Calculated properties

At the r²SCAN-L level, ordered NaAl0.5Ga0.5Se2 in I-4, tetragonal shows a NaAlSe2–NaGaSe2 mixing energy (I-42d endmembers as reference) of 0.331 meV per atom.